DFT results

1. CaCuBi in No. 194: DFT (r2SCAN) formation energy per atom -0.57 eV/atom
2. InGa2Se3 in C2/m: r2SCAN+rVV10 with independent particles and HSE06's gap, where absorption reaches 1 per μm photon energy at α = 1 × 10⁴ cm⁻¹ 1.57 eV
3. NaAsTe2 in P21: HSE06 with spin-orbit coupling computed energy band gap 1.26 eV
4. cubic perovskite LiBaF3: hybrid DFT (HSE06) high-frequency dielectric constant ε∞ 2.43, lowest zone-centre optical mode frequency 121 1/cm, wavenumber of the highest vibrational mode at the Brillouin zone center with TO–LO splitting 491 1/cm
5. K2Al2As2O7 in No. 164, gap: G0W0: the Bethe-Salpeter equation (on r2SCAN's bands) S1 exciton binding energy (BSE) 1.445 eV, E(first bright exciton) − E(S1) 0.000 meV, offset above S1 of the lowest singlet exciton that is not optically dark 0.000 meV, first bright exciton's total oscillator strength 3.98 per nm³, oscillator strength of the first bright exciton along its strongest polarization direction 6.0 per nm³, E(S1) − E(T1) 1076.7 meV
6. BaMg4P in No. 63: DFT (r2SCAN) magnetic moment per atom 0.00 μ_B/atom
7. In3Te4 in No. 166: r2SCAN+rVV10 formation energy per atom -0.40 eV/atom
8. MoB2C in R-3m: DFT-LDA 1/α at 30.4 nm (TDDFT) 11.0 nm, 1/α at 58.4 nm (TDDFT) 6.4 nm, 30.4 nm reflectivity calculated with time-dependent DFT 1.44 %, 58.4 nm reflectivity calculated with time-dependent DFT 26.7 %
9. LaBi3O4S2 in No. 6: DFT (r2SCAN) cell volume per atom 18.6 Å³/atom
10. Nb4O9I2 in No. 44: r2SCAN+rVV10 calculated density 5.06 g/cm^3, signed distance to the hull of all other phases (positive above) 34 meV per atom, cohesive energy 6.23 eV/atom
11. MnPu2N3 in No. 71: DFT (r2SCAN) calculated density 12.28 g/cm^3, signed distance to the hull of all other phases (positive above) -107 meV per atom, cohesive energy 5.38 eV/atom, electronic DOS g(EF) 0.49 per eV per atom
12. Mg2OsH6 in R-3: r2SCANh formation energy per atom -0.43 eV/atom
13. RhTaO4 in No. 109: DFT (r2SCAN) formation energy per atom -2.18 eV/atom
14. AsOI in No. 4: r2SCAN+D4 computed energy band gap 1.45 eV
15. Mg2PtH2 in I4/mmm: DFT (r2SCAN) magnetic moment per atom 0.00 μ_B/atom
16. MoZn9 in Cmmm: DFT (r2SCAN) formation energy per atom 0.01 eV/atom
17. NO2Cl in No. 4: optB86b-vdW calculated density 1.92 g/cm^3
18. BaSbO3 in No. 221: DFT (r2SCAN) formation energy per atom -2.16 eV/atom
19. Cs2ThCl6 in No. 164: r2SCAN+rVV10 orientation-averaged dn/dp 36.29 10⁻³ per GPa, maximum stress-optic coefficient 9.7 per TPa, maximum M2 (longitudinal acoustic mode) 24.24 10⁻¹⁵ s³/kg, Brillouin figure (n⁷p²/ρv)_max 260.3 10⁻⁹ m² s/kg
20. BaNiF6 in No. 166: r2SCAN+U formation energy per atom -2.69 eV/atom
21. Y2TiSiO7 in No. 6: DFT (r2SCAN) cell volume per atom 13.5 Å³/atom
22. Tl2HgS2 in No. 14: DFT (r2SCAN) magnetic moment per atom 0.00 μ_B/atom
23. Ti(CN2)2 in No. 60: r2SCAN+D4 static k value 28.1
24. KRh2P2 in No. 139, wavelength: 633, thickness: 10: r2SCAN+rVV10, from the optical spectrum plasma frequency ωp of the free electrons 3.55 eV
25. BiF4 in No. 64: r2SCAN+rVV10 cell volume per atom 12.4 Å³/atom
26. BaMg3Rh2 in No. 129: DFT (r2SCAN) calculated density 4.46 g/cm^3, signed distance to the hull of all other phases (positive above) 70 meV per atom, cohesive energy 3.33 eV/atom, electronic DOS g(EF) 0.57 per eV per atom
27. GaF2 in Pmma: r2SCAN+rVV10 cell volume per atom 14.1 Å³/atom
28. Sr2ZnMoO6 in I4/m: r2SCAN with independent particles and HSE06's gap, at long wavelengths long-wavelength birefringence in the independent-particle approximation 0.003, zero-frequency IPA refractive index n(0) 2.21
29. Zr5FeSn2 in No. 140: r2SCAN+rVV10 ωp,max 3.85 eV, plasma frequency anisotropy ωp,max/ωp,mid 2.4
30. BaLaCuS3 in Cmcm: DFT (r2SCAN) cell volume per atom 25.3 Å³/atom
31. BaSbF5 in No. 57: DFT (r2SCAN) calculated density 4.78 g/cm^3, signed distance to the hull of all other phases (positive above) -64 meV per atom, cohesive energy 4.56 eV/atom
32. CrO(OH) in Pmn21: r2SCAN+rVV10 formation energy per atom -1.98 eV/atom [experiment: CrO(OH) (phase not stated): formation enthalpy -1.94 eV/atom (298 K)]